When the reaction CHCCHCCCHCHO* → CHCCHCCCHCO* + H* on Ru(10-11) is calculated with harmonic transition-state theory on r2SCAN+rVV10//rev-vdW-DF2 (remark: the same calculation in rev-vdW-DF2 missed its lab check on barriers), the log10 of the forward rate constant in s⁻¹ (200 °C) is 13.0, the log10 of the forward rate constant in s⁻¹ (300 °C) is 13.1, the log10 of the forward rate constant in s⁻¹ (400 °C) is 13.1, the log10 of the backward rate constant in s⁻¹ (300 °C, per site at unit coverages) is 6.2 and the log10 of the reaction probability per collision from the gas (300 °C) is 0.0. When the reaction cyclo[CH(O)CHCHCHCHCH]* → cyclo[CCHCH(O)CHCHCH]* + H* on Mo(321) is calculated with harmonic transition-state theory on rev-vdW-DF2 (remark: this method missed its lab check on barriers), the log10 of the forward rate constant in s⁻¹ (200 °C) is 2.6, the log10 of the forward rate constant in s⁻¹ (300 °C) is 4.4, the log10 of the forward rate constant in s⁻¹ (400 °C) is 5.7 and the log10 of the backward rate constant in s⁻¹ (300 °C, per site at unit coverages) is 2.6.